Simulation summary

La₄Pd₄ZnSn₃ (Pm, No. 6)
functional: PBEsol
bulk elastic modulus: 85 GPa

Mg₄Zn₃ (P6/mmm, No. 191), In-for-Mg substitution (14-fold site), 1 in 24
functional: HSE06
near-Fermi-level density of states (DOS, window half-width ≈ 0.4 eV): 0.275 states/eV per atom

Zn₃WN₄ (Pmn2₁, No. 31), Au-for-Zn substitution (site 2 of 2), 1 in 12
functional: r2SCAN
ΔE_sub: 4.1 eV

InSiTe3 (P-31m), Bi substituting for Si, 1 in 6
functional: HSE06+D3(BJ)
remark: doubtful: it includes the strain energy of another functional's geometry
ΔE_sub: 1.5 eV

Mg₆Ga₂N (Fm-3m, No. 225)
functional: PET-OMAD-S (machine-learned potential)
longitudinal sound speed in the polycrystalline material: 5.549 km/s
isotropic aggregate VS: 3.169 km/s
Debye temperature from elastic constants: 403.0 K

SrRh₂SiGe (I4mm, No. 107), Pb-for-Ge substitution, 1 in 5
functional: PBEsol
ΔE_sub: 1.5 eV

ZnSnO₃ (R32, No. 155), Ge-for-Sn substitution, 25% Ge
functional: DD-r²SCANH
calculated maximum bandgap in the neighbourhood of the Fermi energy: 4.222 eV
calculated energy of the lowest unoccupied state relative to the highest occupied state: 4.222 eV
experiment: ZnSnO3 (phase not stated): band gap 3.5 eV (1e+20 carriers per cm³)

SnW₃Se₈ (P-3m1, No. 164)
functional: HLE17
near-Fermi-level density of states (DOS, window half-width ≈ 0.4 eV): 0.649 states/eV per atom

ordered LaAs₀.₅Sb₀.₅ (P6₃/mmc, No. 194), (11-20) surface, 4.4 Å film
functional: HISS
calculated band gap Eg: 1.3 eV

PdAu₂Sn₂Sb₂ (C2/m, No. 12), (110) surface, 3.9 Å film
functional: r2SCAN
near-Fermi-level density of states (DOS, window half-width ≈ 0.2 eV): 0.240 states/eV per atom

HfTe₃Se (Ama2, No. 40)
functional: r²SCAN+SOC
calculated band gap Eg: 0.0 eV

RbMg4Sb3 (P4/mmm), neutral Sb vacancy (4-fold site), 32-atom cell
functional: PBEsol+D3(BJ)
largest on-site spin moment: 0.027 Bohr magnetons

ordered NbMoS₂.₅Se₁.₅ (P1, No. 1), P-for-Se substitution (site 1 of 3), 1 in 6
functional: PET-OMat-S (machine-learned potential)
remark: doubtful: it includes the strain energy of another functional's geometry
ΔE_sub: 1.4 eV

ZrPbO₄ (I4₁md, No. 109), (110) surface, 12.3 Å film
functional: r2SCAN
VBM depth below vacuum: 7.9 eV

LaAu2GaSn (P4/nmm)
functional: r²SCAN+SOC
calculated band gap Eg: 0.0 eV

HfZrO (P2/m)
functional: r2SCAN
cell volume per atom: 16 Å³/atom

Mo4InGeC2 (P-6m2), N substituting for C, 1 in 8
functional: MS2
near-Fermi-level density of states (DOS, window half-width ≈ 0.4 eV): 0.593 states/eV per atom

AlB2-type ScB2 (P6/mmm), Pb substituting for Sc, 4.17% Pb
functional: PBEsol
near-Fermi-level density of states (DOS, window half-width ≈ 0.4 eV): 0.289 states/eV per atom

YbPtGe (Pnma, No. 62), (010) surface, 4.4 Å film
functional: MACE-MPA-0 (machine-learned potential)
specific surface energy: 0.9 J m⁻²

LaRhPdP2, (100) film, about 8 Å thick (on the ordered crystal's own axes)
functional: PBEsol
electron work function: 4.1 eV

InGa₅P₆ (Pm, No. 6), neutral antisite Ga on the P sublattice (site 1 of 6), 24-atom cell, from the pure elements
functional: SevenNet-0+D3(BJ) (machine-learned potential)
defect formation enthalpy ΔHf: 1.4 eV

Ti₂MoAu (Fm-3m, No. 225)
functional: EAM (force field)
lowest optical phonon frequency at Γ (imaginary shown as negative): 128.8 cm⁻¹

V₄Ni₂P₃, slab cut parallel to the (010) plane, about 10 Å thick ({10-10} on the underlying hexagonal axes)
functional: r2SCAN
near-Fermi-level density of states (DOS, window half-width ≈ 0.2 eV): 0.783 states/eV per atom

CsLuTe2 (R-3m)
functional: PBEsol
harmonic average of the effective mass of holes over crystal directions: 0.290 m_0
shear modulus (VRH average): 18.31 GPa
E_Hill: 45.78 GPa
elastic stiffness c11: 53.62 GPa
elastic stiffness c12: 14.75 GPa